We ran DFT (r2SCAN) on a neutral Y vacancy in Y3RhIn5 (P-62m) (Y-rich) and found that its formation energy E_f is 3.57 eV. We ran DFT (r2SCAN) on the point defect v_Si^0 in Y3Ru4Si12 (yttrium ruthenium silicide) (Cmce) (site 8d at 0.29 0 0, Si-rich) and found that its formation energy E_f is 0.92 eV. When the point defect v_O^0 in Mn2La2O3Se2 (I4/mmm) (site 2a at 0 0 0, O-rich) is calculated with DFT (r2SCAN), the formation energy E_f is 5.02 eV. We ran r2SCAN+rVV10 on the point defect v_Se^0 in WMo3Se8 (tungsten molybdenum selenide) (P-6m2) (site 2h at 1/3 2/3 0.44, Se-rich) and found that its formation energy E_f is 3.06 eV. When the point defect Va_Ta^0 in Ta5VC6 (tantalum vanadium carbide) (C2/m) (site 2a at 0 0 0, Ta-rich) is calculated with DFT (r2SCAN), the formation energy E_f is 3.93 eV. When the point defect v_Sc^0 in Sc4S (scandium sulfide) (R-3m) (site 6c at 0 0 0.38, Sc-rich) is calculated with DFT (r2SCAN), the formation energy E_f is 2.12 eV. We ran DFT (r2SCAN) on the point defect v_Sn^0 in Pd6Pt3Sn intermetallic (P2_1/m) (Sn-rich) and found that its formation energy E_f is 2.22 eV. When the point defect v_Mn^0 in Mn3P2O8 (P2_1/c) (site 2a at 0 0 0, Mn-rich) is calculated with r2SCAN+U, the formation energy E_f is 5.20 eV. When the point defect v_Mo^0 in Gd2Mo3O12 (gadolinium molybdenum oxide) (P-42_1m) (site 4e at 0.21 0.71 0.64, Mo-rich) is calculated with DFT (r2SCAN), the formation energy E_f is 11.59 eV. We ran DFT (r2SCAN) on the point defect v_In^0 in L12 InPt3 (In-rich) and found that its formation energy E_f is 2.98 eV. We ran DFT (r2SCAN) on a neutral O vacancy in orthorhombic CaTiO3 (Pnma) (site 8d at 0.21 0.54 0.71, O-rich) and found that its formation energy E_f is 5.68 eV. When the point defect v_Bi^0 in Bi8Se3 (bismuth selenide) (R-3m) (site 6c at 0 0 0.36, Bi-rich) is calculated with r2SCAN+rVV10, the formation energy E_f is 0.47 eV.